Calculated properties

When the antifluorite Mg2Si(110)/pyrochlore La2Zr2O7(110) heterojunction is calculated with r2SCAN+rVV10 with HSE06 band edges, the ΔEv (Mg2Si relative to La2Zr2O7) is 3.59 eV and the ΔEc (Mg2Si relative to La2Zr2O7) is -1.42 eV. We ran r2SCAN+rVV10 with HSE06 band edges on the tetragonal XeF2(101)/tetragonal ZrO2(001) heterojunction and found that its ΔEv (XeF2 relative to ZrO2) is -0.388 eV and its ΔEc (XeF2 relative to ZrO2) is -2.20 eV. When the rock-salt KF(100)/perovskite YScO3(100) heterojunction is calculated with r2SCAN+rVV10 with HSE06 band edges, the ΔEv (KF relative to YScO3) is -3.31 eV and the ΔEc (KF relative to YScO3) is -1.22 eV. We ran r2SCAN+rVV10 with HSE06 band edges on the tetragonal Ca4As2O(001)/zircon-type ZrSiO4(110) heterojunction and found that its ΔEv (Ca4As2O relative to ZrSiO4) is 4.74 eV and its ΔEc (Ca4As2O relative to ZrSiO4) is 0.110 eV. When the rhombohedral RbPrSe2(0001)/rhombohedral BiI3(0001) heterojunction is calculated with r2SCAN+rVV10 with HSE06 band edges (remark: 4f levels left out), the ΔEv (RbPrSe2 relative to BiI3) is 2.67 eV and the ΔEc (RbPrSe2 relative to BiI3) is 3.18 eV. We ran r2SCAN+rVV10 with HSE06 band edges on the rock-salt NdN(100)/cubic Sc2O3(100) heterojunction (remark: 4f levels left out) and found that its ΔEv (NdN relative to Sc2O3) is 3.55 eV and its ΔEc (NdN relative to Sc2O3) is -1.64 eV. We ran r2SCAN+rVV10 with HSE06 band edges on the orthorhombic K2Se3(100)/cubic InP(110) heterojunction and found that its ΔEv (K2Se3 relative to InP) is -0.0710 eV and its ΔEc (K2Se3 relative to InP) is 0.0305 eV. When the half-Heusler VFeSb(110)/tetragonal SnO2(100) heterojunction is calculated with r2SCAN+rVV10 with HSE06 band edges, the ΔEv (VFeSb relative to SnO2) is 2.77 eV and the ΔEc (VFeSb relative to SnO2) is 1.36 eV. We ran r2SCAN+rVV10 with HSE06 band edges on the γ-Bi2MoO6(110)/cubic ZnSe(100) heterojunction, coincidence cell 2 and found that its ΔEv (Bi2MoO6 relative to ZnSe) is -1.99 eV and its ΔEc (Bi2MoO6 relative to ZnSe) is -1.29 eV. We ran r2SCAN+rVV10 with HSE06 band edges on the pyrite-type PtAs2(110)/tetragonal CuInS2(101) heterojunction and found that its ΔEv (PtAs2 relative to CuInS2) is 0.289 eV. We ran r2SCAN+rVV10 with HSE06 band edges on Imma Zn2SnO4(001) [spinel (100)] on Fd-3m Si(100) and found that its ΔEv (Zn2SnO4 relative to Si) is -2.74 eV and its ΔEc (Zn2SnO4 relative to Si) is -1.04 eV. When the cubic ZnS(100)/cubic AlP(100) heterojunction, coincidence cell 2 is calculated with r2SCAN+rVV10 with HSE06 band edges, the ΔEv (ZnS relative to AlP) is -0.198 eV and the ΔEc (ZnS relative to AlP) is 0.940 eV. When I-42d ZnSnAs2(101) on P63/mmc MoSe2(0001) is calculated with r2SCAN+rVV10 with HSE06 band edges, the ΔEv (ZnSnAs2 relative to MoSe2) is 0.343 eV and the ΔEc (ZnSnAs2 relative to MoSe2) is -0.415 eV. We ran r2SCAN+rVV10 with HSE06 band edges on the cubic In2O3(100)/orthorhombic Y3TaO7(010) heterojunction and found that its ΔEv (In2O3 relative to Y3TaO7) is -0.540 eV and its ΔEc (In2O3 relative to Y3TaO7) is -3.00 eV. When the trigonal SnS2(0001)/cubic ZrO2(111) heterojunction is calculated with r2SCAN+rVV10 with HSE06 band edges, the ΔEv (SnS2 relative to ZrO2) is 0.179 eV and the ΔEc (SnS2 relative to ZrO2) is -2.53 eV. When the trigonal BeF2(10-11)/cubic GaAs(110) heterojunction is calculated with r2SCAN+rVV10 with HSE06 band edges, the ΔEv (BeF2 relative to GaAs) is -7.20 eV and the ΔEc (BeF2 relative to GaAs) is 2.56 eV.